monoclinic SnGeSi2O8 in P2/m, No. 10 was studied in HSE06, where its calculated band gap Eg equals 4.6 eV. tetragonal PdPt7Si4 (palladium platinum silicide) in I-42m, No. 121 was studied in HSE06, where its calculated band gap Eg equals 0.0 eV. Within r2SCAN+D3(BJ), stannite CuZn2InS4 in I-42m, No. 121 is found to have a calculated band gap Eg of 1.3 eV. Within HSE06, trigonal InGa5N6 (indium gallium nitride) in P3m1, No. 156 is found to have a calculated band gap Eg of 2.0 eV. Within rev-vdW-DF2, triclinic HfSnS2Se2 in P-1, No. 2 is found to have a calculated band gap Eg of 0.0 eV. Within HSE06, Ga3AlSb2As2 in Pm is found to have a calculated band gap Eg of 0.8 eV. Within HSE12, orthorhombic intermetallic Ca3YLu2Co6 in Cmmm, No. 65 is found to have a calculated band gap Eg of 0.0 eV. rhombohedral MgSe (magnesium selenide) in R3m, No. 160 (-0.8% axial strain in the [1-100] direction) was studied in HSE06, where its calculated band gap Eg equals 3.7 eV. Experimentally, unstrained MgSe (zinc blende, F-43m) has a band gap of 4.05 eV (300 K). Within B1WC, Ag4Ge2S4TeSe in Cm is found to have a calculated band gap Eg of 1.4 eV. LaAu2ZnSi2 in P-3m1 was studied in HSE06, where its calculated band gap Eg equals 0.0 eV. tetragonal intermetallic YCu4Zn2 in I4/mmm, No. 139 (+2.25% biaxial (001) strain at constant perpendicular cell length) was studied in r2SCAN+SOC, where its calculated band gap Eg equals 0.0 eV. monoclinic Rb4IrO4 (rubidium iridium oxide) in C2/m, No. 12 (keeping the Cs4IrO4 lattice) was studied in vdW-DF-C09, where its calculated band gap Eg equals 0.3 eV.